* SrLiP (P-6m2, hexagonal), (11-20) surface plane, 10.6 Å thick film: HISS theoretical band-gap energy 1.1 eV
* Lu4Te3SO3 (C2, monoclinic): r2SCAN atomic volume 21 Å^3/atom